Computed values

DFT-r2SCAN gives a Cu substitutional (CuSi) in Si (μ_tot(q = 0) = 1 μB, μ_tot(q = -1) = 0 μB) (remark: the spin is unsure; such energies were too low in their lab check) a vertical emission energy for radiative capture of an electron by the defect in charge state 0 of 0.38 eV, a vertical absorption energy for exciting an electron from the defect at charge -1 to the conduction band of 0.52 eV, an Eem for hole capture at q = -1 (vertical, if radiative) of 0.26 eV and an E_abs for hole photoemission to the valence band from q = 0 (vertical) of 0.40 eV.